Computed values

Sr2CuO2ClI (I4mm), neutral O vacancy, 35-atom cell, from the pure elements / DFT-r2SCAN / ΔEf: 2.9 eV
Y2NiIn (P4/mmm) / MGGAC / average DOS within approximately ±0.2 eV of the Fermi level: 0.533 states/eV per atom
Co2NiCuAl4 (Amm2) / HISS / average DOS within approximately ±0.4 eV of the Fermi level: 0.227 states/eV per atom
BNaO4Ti (I-4, No. 82), (100) surface, film thickness 12.3 Å / BLYP / EA: 3.8 eV
ZrPd6Si4 (P-6m2), Ni substituting for Pd (4-fold site), 1 in 18 / DFT-HSE06 / average DOS within approximately ±0.4 eV of the Fermi level: 0.311 states/eV per atom
AsCaLaSe (R3m, No. 160), (11-20) surface, film thickness 8.6 Å / HISS / valence band maximum below the vacuum level: 4.4 eV
Ir2Sn (Pnma, No. 62) / HSEsol+SOC / average DOS within approximately ±0.4 eV of the Fermi level: 0.359 states/eV per atom
Cs2NiPo2 (Immm, No. 71), (010) surface, film thickness 12.6 Å / DFT-r2SCAN / surface energy per unit area: 0.3 J m⁻²
Sc6SiSn2 (P-62m, No. 189), (10-10) surface, film thickness 6.6 Å / DFT (LDA) (remark: doubtful: it includes the strain energy of another functional's geometry) / surface energy per unit area: 1.5 J m⁻²
CaGe6Mn4 (I-42m, No. 121) / DFT-PBEsol / cell parameter a: 6.326 Å / lattice parameter c: 8.705 Å / density: 6.632 g/cm3 / average nearest-neighbor distance: 2.418 Å / minimum interatomic distance: 2.323 Å
AgAu4CaMg (I-4m2, No. 119) / rVV10 (remark: doubtful: it includes the strain energy of another functional's geometry) / formation energy from the elements: -0.5 eV atom⁻¹
BeSe (P4/nmm), P substituting for Se, 1 in 16 / HSE06+D3(BJ) / theoretical largest gap near EF: 2.995 eV / theoretical energy gap between occupied and unoccupied states: 0.000 eV; vs expt.: undoped BeSe (adamantine, F-43m): band gap 4.3 eV (300 K)